r2SCAN+SOC predicts that mobile electrons in BiCuO2 [P21/m, no. 11] (remark: The undoped crystal's own electrons and holes change the coefficient by 10 μV/K or more up to 10¹⁸ per cm³ at 900 K, and the second set's often at heavier doping and lower temperature too. Those values hang on the gap, and on giving electrons and holes the same relaxation time. r2SCAN usually makes a gap too narrow. HSE06 gives these bands a gap of 1.75 eV) has a Seebeck coefficient at 300 K and a carrier concentration of 1e+18 cm⁻³ of -400 uV/K, a Seebeck coefficient at 300 K and a carrier concentration of 1e+19 cm⁻³ of -210 uV/K and a Seebeck coefficient at 300 K and a carrier concentration of 1e+20 cm⁻³ of -68 uV/K.
r2SCAN+U predicts that Ni(O2)F [C2221, no. 20] (remark: may be too low, without LO-TO splitting) has a maximum phonon frequency of 1152 cm-1.